compound, theory, nearest Rh neighbor distance in the transition-state geometry of the most favorable hop [Å], hTS of the easiest hop (zero at the clean surface's outermost atom) [Å], atoms-in-molecules (AIM) charge at the saddle point of the minimum-barrier hop [e], magnitude of the adatom's Hirshfeld spin moment at the transition state of the lowest-barrier hop [μ_B]
single Co atom adsorbed on Rh(100), r2SCAN+rVV10, 2.33, 1.86, 0.36, 2.35